Calculated properties

| crystal | system | method | remark | change in ionisation energy from the bare film (from the bulk band edge, mean of both faces) [eV] |
|---|---|---|---|---|
| a free-standing (112) film of 8 cation layers cut from tetragonal (P42/nmc) ZrO2 | indexed on a 3.6 × 3.6 × 5.2 Å cell, with 3 × (O replaced by NH) on each face per 37 Å² cell | r2SCAN+rVV10 | not checked against measurements; the bare film is only metastable; sensitive to the arrangement of H | -1.52 |
| vacuum-separated Hf0.5Zr0.5O2 (010) slab containing 6 cation planes and constructed from the non-centrosymmetric orthorhombic structure (space group Pca2_1) | polar axis c, Hf and Zr in alternate planes, with 1 × (O replaced by NH) on each face per 27 Å² cell | HSE06 on r2SCAN+rVV10 geometries | not checked against measurements; the bare film is only metastable; sensitive to the arrangement of H | -0.86 |
| vacuum-separated HfO2 (010) slab containing 6 cation planes and constructed from the non-centrosymmetric orthorhombic structure (space group Pca2_1) | polar axis c, with 1 HF taken up on each face per 26 Å² cell | HSE06 on r2SCAN+rVV10 geometries | not checked against measurements; the bare film is only metastable; sensitive to the arrangement of H | 0.51 |